| compound | space group | system | theory | walk-off of the best phase-matched direction at 2090 nm [degrees] | birefringence at 2090 nm | shortest phase-matched harmonic [nm] |
|---|---|---|---|---|---|---|
| TlNbI3Br2Cl | P1 | wavelength: 2090 | crystal optics for second-harmonic generation (r²SCAN+rVV10's bands, shifted to HSE06's gap) | 10.3 | 0.362 | 873 |